SevenNet-0 (machine-learned potential) run on V2CrFe [Fm-3m] finished: mean atomic volume = 12.0 Å³ per atom
HISS+SOC run on AgHg2InSe2S2 [Cm, monoclinic] finished: directionally averaged hole effective mass (harmonic mean) = 0.273 m₀, ΔH_mix relative to AgHg2InS4 (Cm) and AgHg2InSe4 (Cm) = 14.21 meV atom⁻¹